Computed values

AlMe3 adsorbed on hydroxylated wurtzite ZnO(0001), with 5.6 bridging OH per nm², molecular adsorbate, areal density 0.92 nm⁻²
functional: r2SCAN+rVV10
remark: not checked against measurements; partly dissociated, with a bond stretched by over 18%; the slab has an unscreened polarization field; at best metastable, as a reacted form is lower in r2SCAN+rVV10; a bond of the surface opens
adsorption energy relative to half a TMA dimer in the gas phase: -1.75 eV